Simulation summary

## intermetallic Er3Pt4 in R-3, rhombohedral
r²SCAN results
width of the photon-energy range with hyperbolic dispersion: 0.00 eV
average interband ε₂ between 800 and 2500 nm: 44

## CsC8 in P6222
r²SCAN results
11 component of the elastic stiffness tensor in Voigt notation: 594 GPa
12 component of the elastic stiffness tensor in Voigt notation: 84.7 GPa
13 component of the elastic stiffness tensor in Voigt notation: 1.3 GPa
33 component of the elastic stiffness tensor in Voigt notation: 58.0 GPa
44 component of the elastic stiffness tensor in Voigt notation: 4.5 GPa
lab value: C44 3.07 GPa (stage-1, 295 K, from TA phonon dispersion slope, inelastic neutron scattering)

## CuGa2O10Se3 in Pmna, orthorhombic
r2SCAN+U results
magnetic transition temperature (MFA): 8.3 K
Curie–Weiss θ: 8.3 K
width of the magnon spectrum: 8.6 meV

## palladium zirconium sulfide PdZr3S6 in R-3, rhombohedral
r²SCAN results
mean atomic volume: 20.9 Å³ per atom